Calculations on a Zn atom (bonded to 5 O; to 4 O without the defect; 2.74 Å from the defect) at interstitial H (charge -1; as a hydroxyl; nearest metals Ga at 2.5 Å, Zn at 2.7 Å, In at 3.0 Å, In at 3.2 Å and Zn at 3.6 Å) in amorphous-phase InGaZnO4 with r2SCAN (remark: not checked against measurements; a learned potential made the glass; metals trap two of the electrons, and in HSE06 such forms are almost never as stable as charge +1; includes a lasting rearrangement of the glass; without the cell's charged background, about 0.2 eV higher per unit of positive charge; with the core hole its sign may differ) yield a Zn 1s XPS binding energy shift (initial-state approximation) referenced to the mean of all Zn sites in the defect-free film of -0.53 eV and an initial-state Zn 1s core-level binding energy shift relative to the same atom in the defect-free structure of -0.31 eV.
Calculations on AlMe2(OiPr) adsorbed on bare α-quartz SiO2(0001), closed by siloxane bridges (adsorbed as the whole molecule, 0.70 per square nanometre) with r²SCAN+rVV10 yield a net atoms-in-molecules (Bader) charge on the adsorbate of 0.06 e and a vacuum level shift ΔE_vac due to adsorption of -0.45 eV.
Calculations on the reaction OH* + EtOH → OEt* + H2O (EtOH = ethanol) on OH-terminated amorphous Al2O3 (7.2 OH nm⁻²) (surface cell area 1.11 nm²) with ωB97M-V//r²SCAN+rVV10 (remark: r2SCAN+rVV10 missed its lab check on barriers; one patch of a glass that a learned potential made; the slab has a lower form) yield a transition-state energy relative to the adsorbed state of 1.06 eV and an apparent activation energy relative to the separated reactants of -0.13 eV.
Calculations on a Zn atom (bonded to 3 O; to 4 O without the defect; 2.33 Å from the defect) at an O vacancy holding one H (charge +1; as H on metal; the missing O was bonded to 1 Ga and 3 Zn; nearest metals Zn at 1.8 Å, Zn at 1.9 Å, Zn at 2.3 Å, Ga at 2.8 Å and Zn at 3.3 Å) in amorphous InGaZnO_x (In/Ga/Zn molar ratio 1/3/6) with LAK on r²SCAN geometries (remark: such values missed their lab check; a learned potential made the glass) yield a ⁶⁷Zn C_Q of 48.0 MHz.
Calculations on Ir3Ge7 (space group Im-3m) (geometry optimized at the r²SCAN level) with r²SCAN + Boltzmann transport with a constant mean free path (remark: this method missed its lab check) yield a low-field ordinary Hall constant at 295 K (positive if hole-like) of 130 ×10⁻¹⁰ m³/C.
With LAK on r²SCAN geometries, we obtain for an O atom (bonded to 2 In and 1 Ga; 2.97 Å from the defect) at an O vacancy holding one H (charge -1; as H on metal; the missing O was bonded to 1 In, 1 Ga and 2 Zn; nearest metals Zn at 1.9 Å, Zn at 1.9 Å, In at 2.5 Å, Ga at 2.9 Å and In at 3.4 Å) in amorphous InGaZnO_x (In/Ga/Zn molar ratio 1/1/2) (remark: such values missed their lab check; a learned potential made the glass; it may ionize in a larger cell; metals trap two of the electrons, and in HSE06 such forms are almost never as stable as charge +1; includes a lasting rearrangement of the glass) a nuclear quadrupole coupling constant C_Q of ¹⁷O of 4.70 MHz.
With ωB97M-V/SMD//B3LYP-D4, we obtain for the aqueous-phase peracetic acid oxidation of the Ge-Sn bond in a GeF3-SnH3 cluster representing GeSn (stepwise oxidation mechanism, 3 additional explicit waters, etchant concentration 1 mol/L) (remark: this method missed its lab check) a relative electronic energy of the pre-reactive complex (separated reactants set to zero) of -28.9 kJ mol⁻¹, an electronic energy of the first intermediate relative to the separated reactants (with the bond whole) of -36.3 kJ/mol, an electronic energy of the second transition state relative to the separated reactants (Sn-O forms, Ge-Sn breaks and H transfer) of -1.3 kJ/mol, an electronic energy of the second intermediate relative to the separated reactants (with the bond broken and nothing in its place) of -33.0 kJ/mol, a relative electronic energy of TS3 (H transfer, separated reactants set to zero) of -7.3 kJ mol⁻¹ and an electronic energy of the third intermediate relative to the separated reactants (with the bond broken and nothing in its place) of -35.8 kJ/mol.
With CCSD(T)//ωB97X-D3(BJ), we obtain for the gas-phase dissociative ionization e⁻ + SiH2(CF3) → SiH(CF3) + H⁺ + 2 e⁻ (remark: not checked against measurements) a reaction threshold energy from thermochemistry at 0 K of 16.41 eV.
With PBEsol, we obtain for Ca-Si divacancy in CaSi (space group Cmcm) (remark: the same calculation in r2SCAN missed its lab check on diffusion in compounds; a lower path may exist) an energy barrier for migration in the a direction, Em of 2.00 eV, an activation energy for diffusion along a (formation + migration), stoichiometric crystal at 300 °C of 4.51 eV, an Em along b of 2.39 eV and an activation energy for diffusion along b (formation + migration), stoichiometric crystal at 300 °C of 4.90 eV.
With r²SCAN+rVV10, we obtain for a free-standing (101) film of 6 cation layers cut from rutile (P42/mnm) TiO2 (2×1 cell, with 2 HF taken up on each face per 50 Å² cell) (remark: not checked against measurements) an average M–OH bond length for surface OH coordinated to 2 cations of 2.02 angstrom and a mean Bader charge of surface μ_2-OH of -0.61 e.
Calculations on Ce-doped polar orthorhombic HfO2 (Pca2₁) with Ce on 9.38% of cation sites (unstressed, one Hf29Ce3O64 special quasi-random structure, single-domain, long axis labelled 1, positive 3 along the polarization relative to the fluorite parent phase) with r2SCAN (remark: not checked against measurements) yield an elastic tensor component C44 of 91 GPa, an elastic tensor component C55 of 83 GPa and an elastic tensor component C66 of 123 GPa.
With HSE06 on r²SCAN geometries, we obtain for the metal with the most spin at an O vacancy (charge +1) in amorphous InGaZnO_x (In/Ga/Zn molar ratio 4/2/3) (remark: not checked against measurements; a learned potential made the glass; this method's Ga and In couplings were 30 to 70% too small in two measured radicals; the isotropic part lacks core polarization; such forms are almost never the stable ones; some sites may ionize in a larger cell) an isotropic ⁶⁹Ga hyperfine coupling (mean over 8 sites where that is Ga) of 1781 MHz, an isotropic ⁶⁹Ga hyperfine coupling (lowest of 8 sites where that is Ga) of 564 MHz, an isotropic ⁶⁹Ga hyperfine coupling (highest of 8 sites where that is Ga) of 2910 MHz and a scatter (1σ) of the isotropic ⁶⁹Ga hyperfine coupling (over 8 sites where that is Ga) of 786 MHz.